Calculated properties

Task: estimate the PBEsol ΔSCF on r2SCAN+rVV10 geometries result for a surface Ge atom (bonded to 3 Si, and to Al of the adsorbate; 0.3 Å below the adsorbate-free surface's top heavy atom) beside reacted AlEt3 (split into C4H10Al (on Ge) and C2H5 (on Si)) on adsorbate-free (100) surface of Si0.5Ge0.5 with p(2×2)-ordered tilted dimers (areal coverage of 0.82 per square nanometer) (remark: its lab check passed, but had no case like this; one random arrangement of the alloy; a 3p hole stands in for the 3d one; other products may be lower).
Answer: E_B(Ge 3d5/2) (adsorbate-free surface E_vac = 0, calibrated to one experimental line) 33.76 eV and ΔE_B(Ge 3d5/2) relative to the substrate line -0.17 eV

Task: estimate the PBEsol ΔSCF on r2SCAN+rVV10 geometries result for a surface Ge atom (bonded to 3 Ge, and to Si of the adsorbate; 0.1 Å above the adsorbate-free surface's top heavy atom) beside the adsorbed product of the step Ge-H* + SiMe3(NMe2) → Ge-SiMe3* + HNMe2 on Ge(100)-(2×1), with one H on each dimer atom (coverage 0.78 per nm²) (remark: its lab check passed, but had no case like this; a 3p hole stands in for the 3d one; the product may have lower forms).
Answer: E_B(Ge 3d5/2) (adsorbate-free surface E_vac = 0, calibrated to one experimental line) 33.56 eV and ΔE_B(Ge 3d5/2) relative to the substrate line -0.15 eV